{"formula": "beta-Ga2O3", "case": "beryllium-on-gallium substitution next to an indium-on-gallium substitution, charge 0, spin 1/2, on the Ga site with 4 O at a mean 1.84 Å and the Ga site with 6 O at a mean 2.00 Å, about C1 symmetry, nucleus: O with 3 Ga at 1.85 to 1.94 Å, 2.77 Å from the atom with the most spin", "xc": "PBEsol on HSE06 geometries", "¹⁷O A_iso [MHz]": -0.73, "¹⁷O anisotropic HFCC A_aniso (A∥ = A_iso + 2A_aniso) [MHz]": -3.86, "¹⁷O nuclear quadrupole coupling e²Qq/h [MHz]": 6.72, "∫(ρ↑ − ρ↓) dV over the atom's Voronoi cell [electrons]": 0.022}
{"formula": "alpha-Al2O3", "case": "hafnium-on-aluminum substitution next to a lanthanum-on-aluminum substitution, charge +2, spin 1/2, about C1 symmetry, nucleus: O with 4 Al at 1.88 to 2.23 Å and 1 O at 2.08 Å, with the most spin", "xc": "HSE06", "¹⁷O A_iso [MHz]": -59.3, "¹⁷O anisotropic HFCC A_aniso (A∥ = A_iso + 2A_aniso) [MHz]": -86.3, "¹⁷O nuclear quadrupole coupling e²Qq/h [MHz]": -8.51, "asymmetry parameter η": 0.37, "∫(ρ↑ − ρ↓) dV over the atom's Voronoi cell [electrons]": 0.523, "s-projected spin magnetization within the atom's PAW sphere [electrons]": 0.011}
{"formula": "polar orthorhombic HfO2", "sg": "No. 29", "case": "tantalum-on-hafnium substitution, charge -1, spin 1, about C1 symmetry, nucleus: O with 3 Hf at 2.14 to 2.20 Å and 1 Ta at 2.17 Å, 2.17 Å from the atom with the most spin", "xc": "DD-PBE0 on HSE06 geometries", "remark": "the electron may be partly the host's own", "¹⁷O A_iso [MHz]": 1.54, "¹⁷O anisotropic HFCC A_aniso (A∥ = A_iso + 2A_aniso) [MHz]": 1.39, "¹⁷O nuclear quadrupole coupling e²Qq/h [MHz]": -1.05, "∫(ρ↑ − ρ↓) dV over the atom's Voronoi cell [electrons]": 0.062}
{"formula": "α-quartz SiO2", "sg": "P3221", "case": "Ga on Si's site next to S on O's site, charge 0, spin 1/2, about C1 symmetry, nucleus: O with 1 Si at 1.59 Å and 1 Ga at 1.79 Å, 2.89 Å from the atom with the most spin", "xc": "r2SCAN on HSE06 geometries", "remark": "in a test radical the isotropic part was over 25% off the all-electron value", "¹⁷O A_iso [MHz]": -18.1, "¹⁷O anisotropic HFCC A_aniso (A∥ = A_iso + 2A_aniso) [MHz]": -11.3}